Calculations on MgZrPd2 (Cmcm) with BEEF-vdW yield a computed band gap of 0.00 eV.

With r²SCAN+SOC, we obtain for the (001) surface of LaIr4B4 (P42/n) (5.9 Å film) a workfunction of 4.29 eV.